Simulation summary

clean (0001) surface of ruthenium, triisobutylaluminium adsorbed on a full inhibitor layer of (dimethylamino)trimethylsilane (bound by SiMe3(NMe2) → SiC5H14N* + ½ H2; 1.9 per nm²), 1.57 nm² supercell
functional: r2SCAN+rVV10
remark: the inhibitors move aside, over an unknown barrier
shortest distance from the molecule's Al to an inhibitor's N: 2.12 Å
height of the precursor's Al above the undisturbed layer's top heavy atom: 0.4 Å
net Bader charge of the adsorbed molecule: 0.00 e